Computed values

TiC gate on 1.8-nm-thick HfO2 and 0.7-nm-thick SiO2 with 1 aluminum atom(s) in the capping plane, 2 nitrogen atom(s) in the oxygen plane and 4 aluminum atom(s) in the contact plane | VASP (PBE) | gate threshold voltage: 0.0921 V | channel sheet carrier density: 9.52 10¹²/cm² | effective work function φ_eff: 4.30 eV